crystal	space group	method	bulk modulus [GPa]
LiCdSb	P6$_3$mc	PET-OMat-S+D3(BJ) (machine-learned potential)	42